Computed values

Task: estimate the r²SCAN result for a two-dimensional crystal of C (under +1.5% of biaxial strain in its plane).
Answer: computed HOMO-LUMO energy gap ΔEHL 0.000 eV

Q: What does HSE06@PBE give for the Hᵢ[0] defect in orthorhombic HAlO₂ [Pmn2₁, no. 31] (32-atom cell)?
A: The computed HOMO-LUMO energy gap ΔEHL is 3.329 eV, the total spin moment per cell is 1 Bohr magnetons and the max. atomic spin moment ms is 0.254 Bohr magnetons.

Q: What does GFN1-xTB (tight binding) give for the B_Si defect (next to 4 Si) in rhombohedral ordered Si₀.₅Ge₀.₅ [R3m, no. 160] (1 in 16)?
A: The computed HOMO-LUMO energy gap ΔEHL is 0.000 eV.

Task: estimate the rSCAN result for As substituting for Ge (next to 2 Si and 2 Sn) in SnSi3Ge4 [Pmm2] (12.5% As).
Answer: computed HOMO-LUMO energy gap ΔEHL 0.000 eV

Task: estimate the r²SCAN result for TlInP2 [Cm] (under -2% of biaxial strain in the (11-20) plane ({110} on the underlying cubic axes)).
Answer: computed HOMO-LUMO energy gap ΔEHL 0.030 eV

Q: What does DFT-LDA give for Ca3SiO [Imma]?
A: The computed HOMO-LUMO energy gap ΔEHL is 0.018 eV.

Task: estimate the r²SCAN result for the V_Sb[0] defect (next to 2 Ga and 2 In) in triclinic ordered In₀.₅Ga₀.₅Sb [P1, no. 1] (36-atom cell).
Answer: computed HOMO-LUMO energy gap ΔEHL 0.000 eV

Task: estimate the PBE+D3 result for the Hg_Cd[0] defect (site 2 of 4) in orthorhombic HgCd₄Se₂Te₃ [Imm2, no. 44] (30-atom cell).
Answer: computed HOMO-LUMO energy gap ΔEHL 0.068 eV

Task: estimate the RPBE result for the In_Hg defect (next to 4 S) in rhombohedral Hg₂Cd₃S₄Se [R3m, no. 160] (25% In).
Answer: computed HOMO-LUMO energy gap ΔEHL 0.000 eV

Q: What does HSE06@PBE give for the Au_Mg defect (site 3 of 3) in monoclinic ZnMg₅O₆ [C2/m, no. 12] (10% Au)?
A: The computed HOMO-LUMO energy gap ΔEHL is 1.537 eV, the total spin moment per cell is 1 Bohr magnetons and the max. atomic spin moment ms is 0.453 Bohr magnetons.

Task: estimate the r2SCANh+D4 result for the V_Ba[0] defect (site 1 of 2) in tetragonal CaBa₃F₄Cl₄ [I4mm, no. 107] (24-atom cell).
Answer: computed HOMO-LUMO energy gap ΔEHL 3.316 eV

Task: estimate the PBEsol+U result for the Fe_Ti defect in monoclinic Ti₂SrBaO₆ [Pm, no. 6] (1 in 8).
Answer: computed HOMO-LUMO energy gap ΔEHL 0.000 eV

Q: What does DFT-LDA give for a neutral W vacancy in WMoS4 [R3m] (24-atom cell)?
A: The computed HOMO-LUMO energy gap ΔEHL is 0.000 eV.

Task: estimate the GGA-PBEsol result for the N_C defect in zincblende SnC (12.5% N).
Answer: computed HOMO-LUMO energy gap ΔEHL 0.000 eV

Q: What does HSE give for the Ge_Sb defect (site 5 of 5) in trigonal BiSb₅Te₆ [P3m1, no. 156] (6.67% Ge) (remark: doubtful: the step to a band edge, which was taken from another method's bands, may not hold here)?
A: The computed HOMO-LUMO energy gap ΔEHL is 0.000 eV.

Q: What does PBE+D3(BJ) give for cubic ordered InSb₀.₂₅As₀.₇₅ [P4̄3m, no. 215]?
A: The computed HOMO-LUMO energy gap ΔEHL is 0.000 eV.